{"compound": "Na4P4O8N4H4·2H2O", "space_group": "C2/c", "method": "an optimally tuned hybrid", "calculated energy gap [eV]": 8.39}
{"compound": "CN|Si1Ge1Si2|F at +0.5% strain with 4×10¹² electrons per cm²", "method": "VASP (PBE, rigid bands)", "ΔE_g (Stark) [meV]": 73, "gate bias voltage [V]": -2.97, "capacitive effective thickness [nm]": 1.95}
{"compound": "defect chalcopyrite HgGa2S4", "method": "r²SCAN+rVV10", "mass per unit volume [g/cc]": 4.96, "decomposition energy ΔE_d (compound minus competing phases) [meV atom⁻¹]": -26, "E_coh [eV per atom]": 3.41, "lab value": "density = 4.9 g/cm³"}
{"compound": "Bi2MnO6", "space_group": "P-31c", "method": "r²SCAN+U", "largest site-resolved magnetic moment [μ_B]": 2.62, "volume magnetization μ_0M [T]": 0.00, "energy of the lowest non-ferromagnetic order relative to the ferromagnetic state [meV per magnetic atom]": -11}